First-principles data

With DFT (r2SCAN), we obtain for the (01-12) surface of SrPoO3 (R-3) a surface energy per unit area of 0.45 J/m^2.
Calculations on a (110)-oriented surface of Ca$_{17}$CuMo$_5$ReO$_{36}$ (P1, No. 1) with DFT (r2SCAN) (remark: may be polar) yield a surface energy per unit area of 0.97 J/m^2.
With r²SCAN+rVV10, we obtain for a (103)-oriented surface of NiTe$_3$ (Pnnm, No. 58) (non-spin-polarized) a surface energy per unit area of 0.42 J/m^2.
With DFT (r2SCAN), we obtain for a (01-11)-oriented surface of NaSr$_3$Mn$_4$O$_{12}$ (P-3m1, No. 164) (remark: perhaps lowered by a distortion) a surface energy per unit area of 1.18 J/m^2.
With r²SCAN+rVV10, we obtain for a (10-1)-oriented surface of NiIrGe$_2$ (P2$_1$/m, No. 11) (non-spin-polarized) a surface energy per unit area of 1.86 J/m^2.
Calculations on a (011)-oriented surface of LiCaLaWO$_6$ (P-1, No. 2) with DFT (r2SCAN) yield a surface energy per unit area of 0.84 J/m^2.
Calculations on a (211)-oriented surface of potassium tantalum oxide (Pm-3m, No. 221) with DFT (r2SCAN) yield a surface energy per unit area of 1.07 J/m^2.
Calculations on the (10-2) surface of Ca2Sc5O9 (C2/m) with DFT (r2SCAN) yield a surface energy per unit area of 1.34 J/m^2.
With DFT (r2SCAN), we obtain for a (100)-oriented surface of Ni$_4$Pd$_2$In$_2$N (P4/mmm, No. 123) (non-spin-polarized) a surface energy per unit area of 1.42 J/m^2.
With DFT (r2SCAN), we obtain for a (10-11)-oriented surface of Be$_3$TaN$_3$ (P6$_3$/mmc, No. 194) a surface energy per unit area of 1.79 J/m^2.
With r²SCAN+rVV10, we obtain for the (0001) surface of CrGe3Te5 (P3m1) a surface energy per unit area of 0.18 J/m^2.
With DFT (r2SCAN), we obtain for a (100)-oriented surface of CdInAsTe (Pmn2$_1$, No. 31) a surface energy per unit area of 0.40 J/m^2.
Calculations on a (001)-oriented surface of CaIrZn (Cmcm, No. 63) with DFT (r2SCAN) yield a surface energy per unit area of 1.14 J/m^2.
Calculations on the (102) surface of Zr2Si3 (Pmma) with DFT (r2SCAN) yield a surface energy per unit area of 1.64 J/m^2.
With DFT (r2SCAN), we obtain for a (001)-oriented surface of Mg$_2$HgAs$_2$ (Ibca, No. 73) (remark: perhaps lowered by a distortion) a surface energy per unit area of 0.60 J/m^2.
Calculations on a (0001)-oriented surface of Cs$_2$NaAs (P6$_3$/mmc, No. 194) with r²SCAN+rVV10 yield a surface energy per unit area of 0.14 J/m^2.
With r²SCAN+rVV10, we obtain for a (001)-oriented surface of TiSeS (P2$_1$/m, No. 11) a surface energy per unit area of 0.18 J/m^2.
With r²SCAN+rVV10, we obtain for the (110) surface of Cd14GeTe16 (I-42m) a surface energy per unit area of 0.39 J/m^2.
Calculations on a (041)-oriented surface of Y$_3$Ni$_4$ (Cmcm, No. 63) with DFT (r2SCAN) yield a surface energy per unit area of 1.36 J/m^2.
Calculations on a (3-2-12)-oriented surface of ZnW$_6$O$_{12}$ (R-3, No. 148) with DFT (r2SCAN) yield a surface energy per unit area of 1.46 J/m^2.
With DFT (r2SCAN), we obtain for a (121)-oriented surface of Tl$_3$Sc$_5$O$_{12}$ (Pm, No. 6) a surface energy per unit area of 1.19 J/m^2.
Calculations on a (0001)-oriented surface of TlRh$_2$O$_4$ (R-3m, No. 166) with DFT (r2SCAN) yield a surface energy per unit area of 0.13 J/m^2.
Calculations on a (11-22)-oriented surface of cadmium(II) sulfide (P6$_3$/mmc, No. 194) with r²SCAN+rVV10 (remark: perhaps lowered by a distortion) yield a surface energy per unit area of 0.87 J/m^2.
With DFT (r2SCAN), we obtain for a (20-21)-oriented surface of CaNi$_2$Rh$_3$ (P6/mmm, No. 191) (non-spin-polarized) a surface energy per unit area of 1.88 J/m^2.
Calculations on a (100)-oriented surface of IrTa$_7$Nb$_7$ReO$_{40}$ (P1, No. 1) with DFT (r2SCAN) (remark: may be polar) yield a surface energy per unit area of 0.84 J/m^2.
With r²SCAN+U+rVV10, we obtain for a (110)-oriented surface of copper(II) gallate (P2$_1$/m, No. 11) a surface energy per unit area of 1.45 J/m^2.
Calculations on a (001)-oriented surface of NbFeSi$_2$ (Pbam, No. 55) with DFT (r2SCAN) yield a surface energy per unit area of 2.00 J/m^2.
With DFT (r2SCAN), we obtain for a (001)-oriented surface of aluminium oxide (Pbcn, No. 60) a surface energy per unit area of 1.96 J/m^2. Measurements on Al2O3 (phase not stated) find a mean surface energy of 0.905 J/m² (face).
Calculations on the (0001) surface of YInTe2 (R-3m) with r²SCAN+rVV10 yield a surface energy per unit area of 0.27 J/m^2.
With r²SCAN+rVV10, we obtain for a (110)-oriented surface of MgHg$_3$Te$_4$ (I-42m, No. 121) a surface energy per unit area of 0.31 J/m^2.
With DFT (r2SCAN), we obtain for a (21-30)-oriented surface of hexagonal-diamond germanium a surface energy per unit area of 1.03 J/m^2. Experimentally, Ge (Fd-3m) has a surface energy of 1.06 J/m² ({111} implied).
Calculations on a (100)-oriented surface of RbHf$_2$N$_3$ (I4/mmm, No. 139) with DFT (r2SCAN) yield a surface energy per unit area of 1.24 J/m^2.